DFT results

Calculations on the (11-20) surface of Mg4Rh2SnGe (space group P-6m2) (11.0 Å film) with HISS yield a work function of 4.27 eV. With GGA-PBEsol, we obtain for the (11-20) face of rhombohedral Fe6Co (space group R-3) (film 10.5 angstroms in thickness) a surface energy of 3.14 J/m2. With HISS, we obtain for monoclinic RbCaBrI2 (space group P21/m) a calculated widest gap near the Fermi level of 5.342 eV and a calculated gap between filled and empty levels of 5.342 eV. Calculations on rhombohedral Ag2MoBr6 (space group R-3) with rVV10 yield a volume of 27.6 Å³/atom. With r2SCAN+rVV10, we obtain for Hg6Zn3TeS5Se3 (space group P1) (middle pair) a calculated gap between filled and empty levels of 0.160 eV. Calculations on the Br_S defect (site 2 of 4) in trigonal Hf3SnS4Se4 (space group P3m1) (1 out of 12) with DD-r2SCANH yield a calculated widest gap near the Fermi level of 1.009 eV and a calculated gap between filled and empty levels of 0.000 eV. With rVV10, we obtain for a sheet of HfZrSe2Te2 (space group Pm) (1 layer) a cleavage energy of 0.39 J/m2. With GGA-PBEsol, we obtain for cubic Ca2MgMoO6 (space group Fm-3m) (remark: doubtful) a hole mass (harmonic mean over directions) of 1.277 m_e. With r2SCAN meta-GGA, we obtain for monoclinic RbAgHgTe2 (space group C2/m) (remark: doubtful) a mean electron effective mass of 0.14 m_e. Calculations on the (010) face of monoclinic KAsF6 (space group C2/m) (film 11.5 angstroms in thickness) with DFT-LDA yield an ionization energy of 9.78 eV. With BEEF-vdW, we obtain for the Fe_Pt defect in rhombohedral BaPtZnIn (space group R3m) (1 out of 8) (remark: doubtful: it includes the strain energy of another functional's geometry) a substitution energy of 2.44 eV. Calculations on Ge4S2SeTe (space group R3m) with HSE06 hybrid DFT yield a calculated widest gap near the Fermi level of 0.622 eV and a calculated gap between filled and empty levels of 0.622 eV. With DFT-LDA, we obtain for the (11-20) face of hexagonal ordered LiBaP0.5Sb0.5 (space group P-6m2) (film 9.4 angstroms in thickness) (remark: doubtful: it includes the strain energy of another functional's geometry) a surface energy of 0.71 J/m2. With BLYP, we obtain for the (10-10) surface of LaScPd2Ga2 (space group P-3m1) (11.5 Å film) (remark: doubtful) a density of states within about 0.2 eV of the Fermi level of 0.865 states/eV per atom. With PBEsol+U+SOC, we obtain for a (001) thin film of Ba2Sr2Zn (~13 Å thick, indexed on the ordered crystal's axes, outermost Sr replaced by Eu) a density of states within about 0.2 eV of the Fermi level of 1.424 states/eV per atom, a largest spin moment on one atom of 6.809 μB and a largest orbital moment on one atom, in size of 0.015 μB. With MS-PBEl, we obtain for cubic SrNiO3 (space group Pm-3m) a spin polarisation near the Fermi level of -17.68 %. With r2SCAN meta-GGA, we obtain for cubic Cs2NaCrF6 (space group Fm-3m) a largest spin moment on one atom of 2.562 μB. With WC, we obtain for the (001) surface of NaFeGe2O6 (space group C2/c) (7.9 Å film) (remark: not the ground state; doubtful: it includes the strain energy of another functional's geometry) a surface energy of 1.10 J/m2. With r2SCAN meta-GGA, we obtain for cubic MgTm (space group Pm-3m) a formation energy of 0.02 eV/atom. Calculations on the Rh_Pd defect (next to 6 Cu and 8 Pd) in trigonal Pd7Cu4Ga (space group P-3m1) (1 out of 21) with r2SCAN meta-GGA yield a lattice constant a of 4.265 Å, a lattice constant c of 10.43 Å, a mean distance from the doped site to its 14 nearest neighbours of 2.774 Å and a change in volume per atom of -0.226 %. Calculations on the V_Sc^× defect (site 2 of 2) in monoclinic YSc4In3N8 (space group P2/m) (32-atom simulation cell, with respect to the elemental phases) with SevenNet-l3i5 (machine-learned potential) yield a formation energy of 6.89 eV. With r2SCAN meta-GGA, we obtain for the (110) face of cubic RuRhZnSn (space group F-43m) (film 4.4 angstroms in thickness) a density of states within about 0.2 eV of the Fermi level of 1.231 states/eV per atom. With HSE06+D3, we obtain for an atomically thin sheet of monoclinic HfSn3S4Se4 (space group Cm) (1-layer slab) an ionization energy of 6.81 eV. With MACE-MPA-0+D3(BJ) (machine-learned potential), we obtain for orthorhombic CaMgGe (space group Pnma) a volume of 22.3 Å³/atom. Calculations on tetragonal Y3Pd2Al (space group P4/mmm) with SevenNet-l3i5 (machine-learned potential) yield a bulk modulus of 81 GPa. Calculations on orthorhombic Sc4Ga3Ge (space group Pmm2) with r2SCAN meta-GGA yield a lattice constant a of 3.821 Å, a lattice constant b of 4.061 Å and a lattice constant c of 10.14 Å. With r2SCAN meta-GGA, we obtain for the (10-10) face of rhombohedral Ti5Si (space group R32) (film 8.6 angstroms in thickness) a density of states within about 0.2 eV of the Fermi level of 1.086 states/eV per atom. With TASK, we obtain for tetragonal FeWO4Cl (space group P4/nmm) (remark: not the ground state; doubtful) a hole mass (harmonic mean over directions) of 3.686 m_e. Calculations on the (010) face of monoclinic ordered Mg0.5Zn0.5S0.75Te0.25 (space group Cm) (film 8.0 angstroms in thickness) with HSE12 yield an electron affinity of 2.92 eV. Calculations on an atomically thin sheet of monoclinic Al3B5N5P3 (space group Cm) (2-layer stack) with DFT-LDA yield a mean electron effective mass of 0.67 m_e. With optPBE-vdW, we obtain for the (110) face of tetragonal Pt2NiAg (space group P4/mmm) (film 3.9 angstroms in thickness) a work function of 5.39 eV. Calculations on Mg3ZnSe4 (space group I-42m) with HSE06 hybrid DFT yield a mean electron effective mass of 0.19 m_e.